[r2SCAN+U] 4H-strontium manganite (P63/mmc, hexagonal): E_above_hull = 0.0 meV atom⁻¹, D_calc = 5.42 g/cc
[r2SCAN] rock-salt rubidium iodide, I vacancy hopping, q = +1: migration energy for a nearest-neighbour jump of 5.23 Å = 0.62 eV
[r2SCAN] cubic magnesium orthogermanate (Mg2GeO4) (Fd-3m, cubic), (111) facet, outermost layer a half layer of Mg, subsurface 4 O, from the bulk band edges: EA = 0.80 eV
[PBE0] monoclinic hafnium dioxide (P21/c, monoclinic), Sc-S pair (Sc_Hf–S_O) (remark: a level of S_O–Sc_Hf may be missing): E(3+/+) - E_VBM = 2.08 eV, E(+/-) - E_VBM = 2.74 eV